When the gas-phase protolysis ScBrF2 + HF → ScF3 + HBr is calculated with ωB97X-D3(BJ), the bond length r(Sc–Br) (reactant 1, reacting bond) is 2.45 Å, the MBO(Sc–Br) for the reacting bond in the first reactant is 1.00, the Hirshfeld charge of Sc in the first reactant is 0.87 e, the length of the reacting H–F bond in the second reactant is 0.93 Å and the Mayer bond index for the H-F bond that reacts in the second reactant is 0.97.